Co_3 on Si(111):CH₃, one CH₃ per outermost Si atom, lowest-energy geometry found, no chemical reaction with the support
functional: r²SCAN+rVV10
remark: this method missed its lab check; may include a change of the surface itself; an atom lies within the surface; the lowest form lies wholly beneath the top layer; the flat form isn't level; the reference is hcp Co, though this method puts fcc lower
energy per atom relative to the bulk metal: 1.25 eV